DFT results

DFT-r2SCAN run on Ge₁₅O₄₈RuSn₈ (No. 1) finished: volume = 13.4 Å³ per atom
r²SCAN+rVV10 run on CaSc2O4 (Fd-3m) finished: energy of formation = -3.73 eV per atom
DFT-r2SCAN run on (100)-oriented Al surface (No. 225) (remark: on (100)) finished: barrier to splitting gaseous H2 in r2SCAN = 0.97 eV, transition-state energy for splitting H2 in r2SCAN = 0.97 eV, energy of H2's fragments side by side in r2SCAN = 0.12 eV
r²SCAN+rVV10 run on Cs₂Se₄Si (No. 12) finished: net moment = 0.00 μB per atom
DFT-r2SCAN run on (100)-oriented BrMoS surface (No. 216) finished: surface energy = 0.34 J/m²
DFT-r2SCAN run on (103)-oriented Sc₃Se₂Si surface (No. 71) finished: adsorption energy of whole H2 in r2SCAN = -0.24 eV
DFT-r2SCAN run on TiW₂Re intermetallic (No. 216), (110) slab finished: surface energy = 3.29 J/m²
r²SCAN+U run on FeTi7F24 (P-1) finished: density = 3.14 g/cm³, energy above competing phases = 4 meV/atom
DFT-r2SCAN run on LiYB (lithium yttrium boride) (No. 63), (010) slab finished: surface energy = 0.60 J/m²
derived from a search for surface states (r²SCAN) run on OsSSb (No. 14) (remark: may differ on a face or cut of like energy) finished: share of the crystal's semilocal gap that the face keeps = 26 %
r²SCAN+rVV10 run on AsCuGeTe (No. 160) finished: density = 5.81 g/cm³, energy above competing phases = 50 meV/atom, cohesive energy = 3.48 eV/atom, states at Fermi level = 0.25 per eV per atom
DFT-r2SCAN run on Cr₃MnAl₂ intermetallic (No. 99), (001) slab (remark: on the Cr side of (001), next to Cr and Mn) finished: barrier to splitting adsorbed N2 in r2SCAN = 0.36 eV, energy of N2's fragments side by side in r2SCAN = -3.74 eV, transition-state energy for splitting N2 in r2SCAN = -0.306 eV